Calculated properties

compound & space group & functional & shear modulus of elasticity [GPa] & Young's modulus (Y) [GPa] & Poisson's ratio ν & density [g cm⁻³] & bulk modulus under hydrostatic loading [GPa] & universal anisotropy index (5G_V/G_R + K_V/K_R − 6) \\
\hline
Ni2CoTe4 & Imma & DFT-r2SCAN & 38.8 & 101 & 0.31 & 7.65 & 87.7 & 0.06 \\